Computed values

Task: estimate the r2SCAN with semicore states result for an O atom (bonded to 1 In and 2 Ga at 1.83 to 2.11 Å) in amorphous In-Ga-O with In:Ga = 1:5 (defect-free, quenched sample 5) (remark: such values missed their lab check; a learned potential made the glass).
Answer: ¹⁷O quadrupole coupling C_Q (eQV_zz/h) 4.94 MHz

Task: estimate the HSE06 on r2SCAN geometries result for an O atom (bonded to 3 In; 3.31 Å from the defect) at an O vacancy (charge 0; the missing O was bonded to 1 In and 2 Ga; nearest metals Ga at 1.5 Å, In at 2.1 Å, Ga at 2.1 Å, In at 3.0 Å and In at 3.5 Å) in amorphous In-Ga oxide (In:Ga = 2:1) (remark: such values missed their lab check; a learned potential made the glass).
Answer: ¹⁷O quadrupole coupling C_Q (eQV_zz/h) 4.34 MHz

Q: What does LAK on r2SCAN geometries give for an O atom (bonded to 2 In and 1 Ga at 1.81 to 2.22 Å) in amorphous In-Ga oxide (In:Ga = 1:2) (defect-free, quenched sample 6) (remark: such values missed their lab check; a learned potential made the glass)?
A: The ¹⁷O quadrupole coupling C_Q (eQV_zz/h) is 5.22 MHz.

Task: estimate the LAK on r2SCAN geometries result for an O atom (bonded to 1 Ga and 2 Zn; 3.86 Å from the defect) at an O vacancy with one H 2.0 Å away (charge -1; as H on metal; the missing O was bonded to 2 Ga and 2 Zn; the metals nearest to the vacant site are Ga at 1.5 Å, Zn at 1.6 Å, Ga at 2.0 Å, Zn at 2.7 Å and Zn at 2.8 Å) in amorphous Ga-Zn-O with Ga:Zn = 2:1 (remark: such values missed their lab check; a learned potential made the glass; metals trap two of the electrons).
Answer: ¹⁷O quadrupole coupling C_Q (eQV_zz/h) 4.89 MHz

Q: What does LAK on r2SCAN geometries give for an O atom (neighbours Ga at 1.91 Å (which has 4 O), Ga at 1.93 Å (4 O), Ga at 2.00 Å (4 O); 2.1 Å from the defect) at an O vacancy (charge +2; the missing O was bonded to 3 Ga; nearest metals Ga at 1.9 Å, Ga at 2.8 Å, Ga at 2.9 Å, Ga at 3.1 Å and Ga at 3.6 Å) in amorphous Ga-Zn oxide (Ga:Zn = 5:1) (remark: such values missed their lab check; a learned potential made the glass; includes a lasting rearrangement of the glass)?
A: The ¹⁷O quadrupole coupling C_Q (eQV_zz/h) is 7.02 MHz and the EFG asymmetry parameter η is 0.22.

Q: What does r2SCAN with semicore states give for an O atom (bonded to 4 In at 2.11 to 2.33 Å) in amorphous In-Zn oxide (In:Zn = 5:1) (defect-free, quenched sample 6) (remark: such values missed their lab check; a learned potential made the glass)?
A: The ¹⁷O quadrupole coupling C_Q (eQV_zz/h) is 2.42 MHz.

Q: What does r²SCAN give for an O atom (bonded to 3 In and 1 Ga; 2.87 Å from the defect) at interstitial H (charge -1; as a hydroxyl; nearest metals In at 2.5 Å, In at 2.5 Å, In at 2.6 Å, In at 2.8 Å and Ga at 3.0 Å) in amorphous In-Ga-O with In:Ga = 1:1 (remark: such values missed their lab check; a learned potential made the glass; metals trap two of the electrons, and in HSE06 such forms are almost never as stable as charge +1; includes a lasting rearrangement of the glass)?
A: The ¹⁷O quadrupole coupling C_Q (eQV_zz/h) is -2.65 MHz and the EFG asymmetry parameter η is 0.73.

Task: estimate the r²SCAN result for an O atom (bonded to 1 Ga and 2 Zn; 1.67 Å from the defect) at interstitial H (charge +1; as a hydroxyl; nearest metals Zn at 2.5 Å, Ga at 2.5 Å, Zn at 2.5 Å, Zn at 2.6 Å and Zn at 2.7 Å) in amorphous Ga-Zn-O with Ga:Zn = 1:5 (remark: such values missed their lab check; a learned potential made the glass).
Answer: ¹⁷O quadrupole coupling C_Q (eQV_zz/h) 4.37 MHz and EFG asymmetry parameter η 0.78